The reaction Ru(dmbd)(CO)2* + H2 → Ru(dmbd)(CO)(H2)* + CO on a-HfO2 surface terminated by OH (6.7 nm⁻²), with Ru(dmbd)(CO)2 chemisorbed through loss of CO from Ru(dmbd)(CO)3 (1.19 nm² cell, gas at 10 Pa) was studied in transition-state theory on rev-vdW-DF2//r2SCAN+rVV10 (remark: not checked against measurements; one patch of a glass that a learned potential made; the ligand could probably leave far faster unaided; the precursor's own reaction is doubtful; with estimated vibrations), where its base-10 logarithm of the unimolecular rate constant from the adsorbed state in s⁻¹ at 250 °C equals -4.5.